We ran WC on Mg2SiGeO6 (C2/m) (remark: doubtful: it includes the strain energy of another functional's geometry) and found that its energy of mixing ΔE_mix (reference states: MgSiO3 and MgGeO3, both in space group Cmcm) is 9.307 meV per atom.